With mBEEF, we obtain for ScCu2AlGa2 (space group Cccm, No. 66) a density of states within about 0.4 eV of the Fermi level of 0.290 states/eV per atom.

Calculations on Va_{U}^0 in UV2 (space group Fd-3m, No. 227) (calculated in a cell of 24 atoms) with TM (remark: doubtful: the average over energy may be far from the value at the Fermi level itself, and can even change the other way) yield a density of states within about 0.4 eV of the Fermi level of 1.916 states/eV per atom.

With SCAN, we obtain for Pd_{Ni} in NiZnAs (space group F-43m, No. 216) (1 out of 8) a density of states within about 0.4 eV of the Fermi level of 0.381 states/eV per atom.

Calculations on As substituting for Te in Nb2Se3Te (space group P-6m2) (1 in 6) with HISS yield a density of states within about 0.4 eV of the Fermi level of 0.613 states/eV per atom.

Calculations on Hf_{i}^0 in ordered Hf0.5Ti0.5MoN (space group Pm, No. 6) (calculated in a cell of 24 atoms) with HSE06 (remark: doubtful: the average over energy may be far from the value at the Fermi level itself, and can even change the other way) yield a density of states within about 0.4 eV of the Fermi level of 0.326 states/eV per atom.

With AM05, we obtain for V2NbTa2C5 (space group R3m, No. 160) a density of states within about 0.4 eV of the Fermi level of 0.453 states/eV per atom.

With PBEsol, we obtain for Va_{V}^0 in V2WB6 (space group P6/mmm, No. 191) (calculated in a cell of 27 atoms) a density of states within about 0.4 eV of the Fermi level of 0.354 states/eV per atom.

With HSE06, we obtain for CaPdPtAu4 (space group I-4m2, No. 119) a density of states within about 0.4 eV of the Fermi level of 0.284 states/eV per atom, a shear modulus (Hill average) of 31.54 GPa, a Young's modulus (Hill average) of 87.32 GPa, a highest zone-centre vibration of the computed cell of 198.9 cm⁻¹, a Poisson's ratio (Hill average) of 0.384 and a longitudinal speed of sound in a polycrystal of 3.418 km/s.